SOGGA11 predicts that Mn<sub>2</sub>Fe<sub>2</sub>PdPt<sub>5</sub>Ni<sub>6</sub> (space group Fmm2) (remark: doubtful: it includes the strain energy of another functional's geometry) has a formation energy per atom of -0.23 eV atom⁻¹. PBEsol gives the (100) face of Ca<sub>2</sub>Ni (space group Cmcm) (8.3 Å film) a work function Φ of 2.78 eV. r2SCAN gives a lead substitutional on gallium (PbGa) (next to 2 Ga, 3 Hf and 4 Zr) in ordered Hf<sub>0.5</sub>Zr<sub>0.5</sub>Ga (space group Cc) (1 in 16) a substitution energy E<sub>sub</sub> of 1.43 eV. PET-OMat-S (machine-learned potential) predicts that a sulfur substitutional on selenium (SSe) (site 1 of 3) in Ag<sub>3</sub>PSe<sub>4</sub> (space group Pmn2<sub>1</sub>) (1 in 16) has a substitution energy E<sub>sub</sub> of -0.15 eV. r2SCAN gives the (100) face of MgCu<sub>2</sub>Zn<sub>4</sub> (space group I4/mmm) (9.5 Å film) (remark: doubtful) a work function Φ of 4.07 eV. r2SCAN gives Sr<sub>3</sub>PtIn<sub>3</sub>Sn<sub>2</sub> (space group P31m) a unit cell dimension a of 7.816 angstrom and a lattice parameter c of 4.725 angstrom. r2SCAN+rVV10 gives a neutral phosphorus self-interstitial (P<sub>i</sub>) in InAl<sub>2</sub>N<sub>2</sub>P (space group Cm) (36-atom cell) a calculated largest energy gap near the Fermi level of 0.418 eV and a calculated E<sub>gap</sub> (HOMO-LUMO) of 0.000 eV. AM05 predicts that a neutral silver antisite on the platinum site (AgPt) in Pt<sub>2</sub>AgSn<sub>4</sub> (space group R-3m) (28-atom cell, from the pure elements) (remark: doubtful: it includes the strain energy of another functional's geometry) has an E<sub>f</sub> of 1.60 eV.